Calculated properties

| Compound | Space group | Method | E_form [eV atom⁻¹] |
|---|---|---|---|
| K₃Ta₂AsSe₁₁ | Cc, No. 9 | vdW-DF2 | -0.75 |